DFT results

When Co3NiFe4 [Im-3m] (ε = -4.5% along [001], all other strain components zero) is calculated with GGA-PBE, the calculated energy gap is 0.00 eV.
When Li2La2Ti3O10 [I4/mmm] (at 8 GPa) is calculated with GGA-PBEsol, the directional harmonic mean hole mass ⟨1/m_h*⟩⁻¹ is 1.265 m₀.
In the lab, unstrained CuZr (CsCl type, Pm-3m) shows a = 3.262 Å. In the lab, unstrained CuZr (amorphous, metallic glass) shows a density of 7.33 g/cm³. When B2 CuZr ((111)-plane biaxial strain: +3%) is calculated with GGA-PBE, the cell parameter a is 3.310 Å, the mass per unit volume is 7.104 g/cm3, the average nearest-neighbor distance ⟨d_NN⟩ is 2.761 Å, the minimum first-shell distance around Zr is 2.761 Å, the d_max from Zr to its first coordination shell is 2.900 Å and the perpendicular strain ε_⊥ along the (111) normal is -2.527 %.
When ZrNb2TaSi8 [C222] (+3.6% biaxial strain in the (001) plane, other dimensions held) is calculated with GGA-PBE, the N(E) within ~0.4 eV of E_F is 0.347 states/eV per atom, the strain-induced change in total energy is 51.18 meV per atom and the average of the two in-plane principal stresses (tension taken as positive) is 13.74 GPa.